Simulation summary

- rocksalt magnesia, complex of a F substitutional on O and a Ga substitutional on Mg, charge +1, spin 1/2, about C4v symmetry, nucleus: Mg with 6 O at 2.07 to 2.11 Å, 4.24 Å from the atom with the most spin, mean of 4 alike: r2SCAN on HSE06 geometries (remark: this charge is never the stable one) C_Q(²⁵Mg) -0.73 MHz, Voronoi spin population of the atom 0.008 electrons
- BN (boron nitride) [F-43m], complex of a Mg substitutional on B and a N-site vacancy, charge -1, spin 1/2, about Cs symmetry, nucleus: Mg with 3 N at 1.93 to 1.95 Å, part of the defect, 2.28 Å from the atom with the most spin: r2SCAN on HSE06 geometries C_Q(²⁵Mg) -12.7 MHz, Voronoi spin population of the atom 0.077 electrons
- 4H-carborundum, complex of a Mg substitutional on Si and a P substitutional on C, 4H polytype, charge +2, spin 3/2, on the quasi-cubic site of C and the quasi-cubic site of Si, about C3v symmetry, nucleus: Mg with 4 C at 2.09 to 2.36 Å and 1 P at 2.39 Å, part of the defect, 2.09 Å from the atom with the most spin: r2SCAN on HSE06 geometries C_Q(²⁵Mg) 2.44 MHz, Voronoi spin population of the atom 0.134 electrons
- monoclinic ZrO2 [P21/c], Mg on Zr's site next to N on O's site, charge 0, spin 1/2, on the O site with 3 Zr at a mean 2.09 Å, about C1 symmetry, nucleus: Mg with 6 O at 2.01 to 2.30 Å and 1 N at 2.39 Å, part of the defect, 2.39 Å from the atom with the most spin: r2SCAN on HSE06 geometries C_Q(²⁵Mg) 5.32 MHz, Voronoi spin population of the atom 0.011 electrons